Calculated properties

GGA-PBE gives N1 Si1 W2 (P4/mmm) a volume of 13.2 Å³ per atom.